Relaxed structures from a DFT study of interstitial N near the interface of amorphous Al2O3 on amorphous InGaZn4O7

They can include metastable forms and reference structures, such as a clean host or a free molecule. Learned potentials proposed many of the starting structures, and made any amorphous part.

A periodic cell (Al104Ga22In22NO310Zn88, charge +2, net moment 1 μB), relaxed in HSE06:
547
Lattice="11 11 0 -11 11 0 0 0 25.5228" pbc="T T T"
Zn 3.573 4.402 0.032
Al -7.377 12.362 0.024
Al 3.632 12.362 0.038
Zn 3.591 15.411 0.052
Zn 0.558 1.356 0.173
O -2.436 7.794 0.166
Zn 0.561 12.362 0.18
O -5.478 14.904 0.154
O 5.541 14.914 0.177
O -2.439 18.748 0.169
Al -0.312 4.602 0.328
Zn -5.914 8.66 0.332
Al -0.313 15.608 0.329
Zn 2.242 17.98 0.343
Zn 2.247 6.981 0.364
Zn -0.483 7.924 0.422
Zn 5.099 8.639 0.372
Zn -0.481 18.918 0.424
Ga -4.363 11.517 0.481
Ga 6.659 11.49 0.504
O -4.017 9.746 0.562
O 7.008 9.72 0.57
In -3.43 16.821 0.645
In -3.43 5.84 0.657
O -7.801 8.852 0.751
O 3.21 8.853 0.776
O 3.004 5.617 1.424
O -4.997 7.224 1.388
O 6.025 7.19 1.417
Zn -2.376 13.311 1.401
Zn 8.633 13.284 1.413
O 2.997 16.627 1.426
O -7.035 12.867 1.681
O 3.974 12.866 1.7
O -0.554 1.552 1.819
O -0.566 12.559 1.823
O -3.216 3.958 2.055
O -0.129 4.484 2.112
O 0.882 7.607 2.094
In 7.747 8.445 2.109
In -3.259 8.456 2.096
O 6.882 12.343 2.114
O -4.12 12.373 2.089
O -3.227 15.001 2.05
O -0.136 15.489 2.115
O 0.87 18.601 2.071
In -5.277 14.199 2.253
In 5.743 14.187 2.262
Zn -6.522 6.525 2.36
Zn 4.474 6.517 2.374
O -2.377 6.573 2.529
Zn 1.37 5.701 2.563
Zn -8.641 8.891 2.598
Zn 2.386 8.895 2.614
Zn 1.367 16.705 2.569
O -2.29 17.609 2.582
Zn -0.3 10.897 2.781
Zn 10.717 10.892 2.792
O -1.474 20.363 2.944
O -1.46 9.34 2.958
O -9.317 10.681 3.027
O 1.681 10.684 3.041
Ga -7.94 11.952 3.027
Ga 3.067 11.961 3.044
Zn 0.344 2.794 3.142
Zn 0.342 13.803 3.149
O -6.116 15.87 3.31
O 4.894 15.875 3.295
Zn -0.482 7.694 3.532
Zn -0.537 18.666 3.494
In -2.059 4.816 3.615
O -7.211 7.899 3.607
O 3.807 7.899 3.625
O -4.035 9.56 3.645
In -2.051 15.821 3.638
O 6.948 9.546 3.653
O 2.188 2.442 3.783
O -6.575 10.995 3.79
Zn -4.66 11.62 3.821
Zn 6.309 11.612 3.849
O 2.182 13.437 3.802
O 4.397 11 3.85
O 1.96 5.455 4.438
Zn -5.735 8.944 4.407
O -5.458 13.515 4.352
O 5.531 13.524 4.365
O 1.953 16.43 4.448
Zn 5.284 8.92 4.472
In 3.443 3.857 4.616
Ga -2.343 9.969 4.61
Ga 8.641 9.977 4.601
In 3.464 14.853 4.599
O -0.789 3.389 4.677
O -0.786 14.387 4.684
Zn -5.228 5.704 4.833
O -0.714 11.132 4.786
O 10.266 11.139 4.782
Zn -5.246 16.719 4.843
O 0.929 19.347 4.805
O 0.956 8.382 4.864
O -1.034 6.312 4.994
Zn 2.633 7.288 5.085
Zn 1.075 10.341 5.108
O -1.038 17.283 5.066
Zn 2.61 18.275 5.056
Zn -9.983 10.298 5.18
O -3.409 4.988 5.273
O -3.424 16.002 5.276
O -3.326 11.386 5.353
O 7.655 11.382 5.368
O -4.628 7.358 5.548
O 6.347 7.351 5.609
In 0.382 4.825 5.72
Zn -6.711 11.51 5.656
Zn 4.259 11.475 5.728
O -2.061 8.614 5.84
In 0.386 15.811 5.761
O -2.075 19.601 5.801
Ga -2.855 6.824 5.893
Zn -1.572 12.51 5.927
Zn 9.401 12.535 5.902
Ga -2.873 17.838 5.936
O -8.564 11.249 6.14
O -6.358 15.618 6.08
O 4.644 15.619 6.078
O -6.002 9.708 6.183
O 5.019 9.71 6.232
O 2.404 11.208 6.219
In -4.544 14.213 6.154
In 6.436 14.195 6.183
In -0.233 18.913 6.54
In -0.211 7.94 6.583
O 1.797 3.585 6.67
O 1.767 14.581 6.741
O 3.24 18.655 6.842
O 3.275 7.654 6.863
Zn -4.401 10.74 6.861
Zn 6.61 10.743 6.909
Zn 1.515 1.664 6.961
O -5.601 12.425 7.001
O 5.375 12.419 7.049
Zn 1.521 12.654 7.041
O -2.798 13.445 7.122
O 8.177 13.427 7.143
Zn -5.671 8.068 7.192
Zn 5.353 8.091 7.281
Zn -8.14 9.572 7.302
O 0.547 6.132 7.418
Zn 2.838 9.549 7.419
O 0.795 20.464 7.37
O -0.297 1.469 7.548
O 0.522 17.163 7.463
O 0.826 9.36 7.586
O -0.296 12.424 7.614
O -2.292 6.794 7.718
O -2.325 17.852 7.777
Zn 4.67 5.082 7.968
Zn 4.658 16.073 7.973
Zn 2.31 6.767 8.249
O -4.765 14.983 8.188
O 6.229 14.985 8.205
Zn 2.308 17.769 8.255
O 6.736 9.542 8.428
O -4.253 9.581 8.39
Zn -1.305 2.811 8.536
Ga 1.957 3.808 8.521
O -5.403 6.707 8.521
Zn -6.792 12.137 8.512
Zn -1.292 13.83 8.528
Zn 0.02 21.791 8.494
O 5.596 6.697 8.604
Zn 0.092 10.781 8.63
Zn 4.236 12.149 8.606
Ga 1.944 14.816 8.595
Zn -4.04 13.271 8.721
Zn -3.694 5.549 8.817
Zn 6.986 13.304 8.789
Zn -3.713 16.581 8.783
Zn -0.756 5.66 8.95
O -7.153 10.246 8.858
O -8.438 13.096 8.871
O 2.551 13.091 8.922
In -2.702 8.423 9.042
O 3.837 10.258 8.966
Zn -0.772 16.726 9
O 3.115 5.07 9.133
O 3.105 16.112 9.144
In 8.262 8.418 9.226
O -2.233 15.432 9.32
O -2.21 4.387 9.363
O 0.406 3.962 9.459
O 0.369 15.018 9.486
O -1.504 10.027 9.603
O 9.524 10.042 9.614
O 2.404 7.626 9.915
O -5.34 12.319 9.866
O 2.193 18.715 9.884
Zn -5.319 10.167 10.017
O 5.717 12.329 9.954
Zn 5.638 10.126 10.061
O -9.822 10.943 10.103
O 8.59 12.939 10.088
O -2.457 12.974 10.054
O -0.534 7.048 10.279
O 1.156 10.893 10.288
O -3.456 7.043 10.385
Zn -5.456 7.206 10.384
Zn 5.532 7.141 10.498
O -3.477 17.998 10.534
O -0.674 18.03 10.462
In -8.159 9.548 10.571
In 2.833 9.527 10.718
Ga 8.535 11.242 10.736
Ga -2.458 11.26 10.682
In -8.89 12.658 10.922
In 2.164 12.617 10.991
Ga -2.631 14.631 10.995
Ga -2.57 3.595 11.117
Ga 1.099 7.161 11.078
Zn 3.453 5.032 11.207
O -6.26 8.786 11.184
O 7.219 10.141 11.248
Ga 1.008 18.204 11.158
Zn -0.113 21.003 11.184
O 4.747 8.732 11.284
Zn -0.261 9.78 11.296
O -3.849 10.329 11.307
Zn 3.47 16.065 11.267
Zn 0.358 4.3 11.434
Ga -5.638 13.32 11.356
Ga 5.406 13.424 11.39
O -4.405 14.703 11.448
O 6.621 14.83 11.372
O -7.317 14.096 11.522
O 3.706 14.133 11.474
Zn 0.35 15.362 11.485
Zn -2.022 6.891 11.699
O -7.673 11.196 11.762
O 3.502 11.235 11.818
O -1.435 4.873 11.873
O -1.507 15.758 11.925
Zn -2.108 17.732 11.916
O -6.036 6.116 11.955
O 1.183 8.722 12.042
O 0.608 2.483 12.115
O 1.686 5.673 12.087
O 4.918 5.99 12.064
O -1.293 11.221 12.097
O 0.678 13.556 12.112
O 1.696 16.722 12.084
O 0.983 19.777 12.091
O 9.672 11.09 12.202
O -1.597 8.58 12.637
Zn -4.515 5.256 12.777
Zn -3.243 9.548 12.945
O 8.486 13.495 12.865
Zn -4.696 15.975 12.95
Ga -0.871 1.685 13.027
Zn 4.743 7.768 13.033
Zn -6.237 7.861 12.953
Zn 7.626 9.585 13.021
O -5.456 12.344 12.983
Ga -0.771 12.695 12.976
O 5.624 12.595 13.135
O -2.439 13.524 13.107
Al -7.021 11.454 13.338
Al 4.097 11.507 13.427
O -2.046 19.159 13.42
O -3.006 6.247 13.614
Zn 0.012 8.563 13.697
Zn -0.107 19.568 13.734
Zn -1.345 5.281 13.814
O -3.198 16.8 13.836
O 2.997 7.523 13.915
Zn -1.828 15.451 13.878
O 3.074 18.546 13.861
Al 1.99 6.058 14.002
Ga -3.897 12.839 14.047
Zn -6.799 14.15 14.024
Al 2.071 17.072 14.033
O -4.57 8.457 14.083
O -7.972 12.622 14.147
Ga 7.137 13.351 14.121
Zn 1.532 13.754 14.143
Zn 4.339 14.21 14.053
Zn 1.401 2.672 14.189
O 6.322 8.298 14.153
O 3.132 12.671 14.197
O 2.846 15.46 14.223
O 2.723 4.443 14.296
O 0.256 6.678 14.283
O -6.796 9.986 14.33
O 6.263 15.027 14.329
O -0.346 3.84 14.433
O 4.217 9.989 14.395
O 0.147 12.28 14.436
O -4.811 14.465 14.431
O 0.441 17.835 14.362
O -0.012 1.225 14.514
O -0.127 15.013 14.484
O 7.157 10.675 14.596
O -3.797 10.887 14.602
Al -3.207 18.342 14.715
O 1.22 9.648 14.813
O 1.22 20.683 14.807
Al -8.186 8.926 14.92
Al -3.392 7.358 14.957
Al 2.832 8.931 14.96
Al -5.224 9.844 15.22
Al 5.787 9.756 15.302
Al -10.746 10.927 15.602
Al 0.374 11.024 15.557
O -1.948 7.908 15.818
O 7.845 12.867 15.771
O 4.307 5.931 15.947
O 9.604 10.198 15.906
O -3.063 12.925 15.899
O -1.289 10.475 16.009
Al 8.095 11.142 15.997
Al 5.996 15.772 16.032
O 4.47 16.687 16.041
N 5.573 5.608 16.065
O 1.873 6.033 16.072
Al 0.225 6.733 16.096
Al -2.868 11.216 16.114
O -6.661 14.191 16.114
O 4.666 14.217 16.123
O 2.009 16.961 16.068
Al 0.448 17.756 16.113
Al -0.282 3.822 16.151
Al 2.854 4.394 16.177
O -4.107 6.406 16.232
O 6.372 6.624 16.188
Al -4.86 14.822 16.246
Al 0.129 15.014 16.182
Al 3.152 15.394 16.159
O -2.169 18.459 16.225
O 1.433 3.235 16.311
O 1.73 14.233 16.276
O -5.7 11.227 16.523
O -0.896 5.476 16.631
O 3.134 8.45 16.625
O -7.862 8.451 16.571
O 5.354 11.201 16.596
O -4.664 8.965 16.66
O -3.183 15.32 16.746
O 6.472 9.03 16.779
O -0.564 16.529 16.812
O -3.555 4.158 16.973
Al -1.261 8.996 16.984
O 0.996 11.508 17.043
Al -1.357 19.828 17.032
O 0.334 8.236 17.07
O -10.296 11.517 17.122
Al -6.36 12.748 17.123
O 0.331 19.249 17.074
Al 4.869 12.81 17.151
O -0.732 13.965 17.234
O -1.151 2.897 17.291
Al -2.482 13.778 17.353
Al 3.513 17.468 17.4
Al 3.363 6.592 17.452
Al 1.664 12.988 17.543
Al 7.979 13.514 17.546
Al -2.231 16.669 17.468
Al 1.444 1.97 17.584
Al -2.475 5.424 17.555
Al -4.596 7.51 17.773
O -3.306 10.969 17.798
O 7.776 11.135 17.764
O 3.099 4.792 17.92
Al 6.353 7.608 17.89
Al 1.884 8.759 17.87
O -7.874 12.5 17.941
O -5.017 13.764 17.882
Al 1.929 19.681 17.851
Al -4.958 10.291 17.961
Al 6.119 10.359 18.042
O 3.329 12.546 17.975
O 3.199 15.707 17.97
O 6.19 13.382 18.231
O -5.986 6.635 18.442
O 4.915 6.701 18.447
O -3.31 17.611 18.525
O -3.243 6.664 18.577
O 2.404 18.194 18.607
O 2.304 7.267 18.659
O -1.481 9.485 18.677
O -1.56 20.437 18.684
O -8.764 10.047 18.866
O 2.243 10.095 18.908
O -2.066 12.954 18.908
O 1.055 3.003 18.953
O 1.218 13.932 18.977
O -1.806 15.61 19.022
O -1.842 4.648 19.113
O -5.088 8.9 19.055
O 5.968 8.915 19.129
Al -0.634 14.169 19.127
Al -0.838 3.146 19.152
Al -2.035 11.194 19.219
O -5.894 11.328 19.228
O 8.79 12.955 19.157
Al 8.969 11.187 19.27
Al -7.69 11.37 19.283
Al 3.36 11.407 19.321
O 5.123 11.216 19.389
Al 2.482 4.242 19.481
Al 2.581 15.183 19.511
Al -5.324 14.193 19.591
Al 5.776 14.122 19.758
O -7.097 14.136 20.049
O -4.593 15.756 19.983
O -4.542 4.736 20.057
O 1.112 5.339 20.08
Al -5.806 5.967 20.063
Al 5.148 5.999 20.061
Al -1.003 8.568 20.088
O 1.157 16.285 20.056
Al -2.847 16.622 20.09
O 0.723 19.421 20.138
Al -1.004 19.53 20.072
Al -2.832 5.687 20.164
O 0.717 8.477 20.203
O 3.984 14.104 20.151
O -0.316 11.309 20.278
O 10.677 11.272 20.271
Al 2.032 17.957 20.321
Al 1.979 7.015 20.369
Al -9.823 10.15 20.446
O -1.722 18.028 20.413
O -1.684 7.062 20.473
Al 1.186 10.203 20.47
O -3.212 10.915 20.54
O 3.544 5.603 20.625
Al -5.971 8.663 20.564
Al 5.016 8.69 20.604
O 7.773 10.83 20.575
O 3.585 16.593 20.639
O -8.572 11.448 20.798
Al -4.871 11.427 20.832
O 2.454 11.473 20.844
Al 6.139 11.385 20.94
O -0.434 14.071 20.944
O -0.482 3.069 20.98
O -7.694 8.348 20.968
O 3.295 8.364 21
O -5.078 13.161 21.012
O -5.137 7.198 21.177
O 5.831 7.194 21.183
O 5.955 13.117 21.201
Al 0.564 4.401 21.439
Al 0.612 15.397 21.447
O -5.72 10.065 21.578
O -1.473 20.197 21.65
Al -0.251 1.456 21.678
O -1.492 9.246 21.659
O 5.287 10.02 21.687
Al -0.228 12.469 21.69
Al -6.721 13.676 21.789
Al 4.297 13.651 21.886
O 2.179 3.796 22.037
O -2.622 5.586 22.026
O -2.618 16.542 21.973
O 2.211 14.791 22.064
O 1.835 17.639 22.126
O 1.827 6.664 22.155
Al -1.969 7.332 22.201
Al 8.424 10.501 22.238
Al -2.582 10.558 22.214
Al -1.984 18.295 22.158
O -10.05 10.088 22.361
O 0.932 10.143 22.395
Al 3.274 5.356 22.505
O 9.25 12.138 22.542
O -1.748 12.187 22.532
Al 3.299 16.354 22.517
Al -8.643 11.353 22.583
Al 2.356 11.363 22.628
Al -8.025 8.086 22.734
O -7.014 12.189 22.709
Al 2.978 8.087 22.768
O 3.98 12.173 22.812
O -6.283 15.106 22.786
O 4.727 15.11 22.842
O 1.077 1.641 22.932
O -4.172 11.397 22.921
O -0.218 4.864 22.971
O 7.634 7.93 22.997
O -3.363 7.955 23.016
O 6.845 11.343 22.983
O 1.078 12.667 22.961
O -0.209 15.834 22.964
O -6.781 6.856 23.149
Al -5.018 7.242 23.074
Al 5.971 7.23 23.076
O 4.209 6.84 23.161
O -0.569 18.492 23.242
Al -2.043 4.618 23.341
O -0.562 7.542 23.278
Al -5.933 10.611 23.336
Al -2.047 15.609 23.322
Al -0.398 9.358 23.387
Al 5.065 10.576 23.407
O -3.451 14.411 23.384
O 7.57 14.406 23.408
Al -0.383 20.306 23.363
O -7.737 9.882 23.459
O 3.255 9.864 23.499
Al -3.099 12.701 23.541
Al 7.905 12.683 23.546
Al 0.818 17.373 23.645
Al 0.811 6.386 23.662
Al 1.656 3.289 23.766
Al 1.664 14.302 23.792
O 8.963 9.943 23.895
O -2.059 10.004 23.892
O -5.247 8.92 24.042
Al -4.966 15.235 23.985
Al 6.059 15.243 24.013
O 2.283 5.109 24.089
O 5.76 8.872 24.087
O 2.293 16.123 24.098
O -4.46 5.907 24.21
O 1.934 7.891 24.23
O -4.462 16.891 24.196
O 1.937 18.891 24.194
Al -3.301 8.919 24.545
Al 7.704 8.878 24.547
O -7.973 13.749 24.744
O 3.029 13.761 24.781
Al -8.882 9.587 24.985
Al 2.117 9.589 25.014
O -5.946 11.449 25.039
O 0.397 3.185 25.086
O -1.923 4.771 25.122
O 0.292 9.567 25.096
O 5.057 11.411 25.096
O 0.407 14.192 25.108
O -1.924 15.753 25.107
O 0.297 20.544 25.071
O -2.995 12.495 25.257
O 8.013 12.477 25.267
O 0.345 6.173 25.425
O 0.343 17.172 25.407
O -8.822 11.337 25.475
O 2.182 11.341 25.495
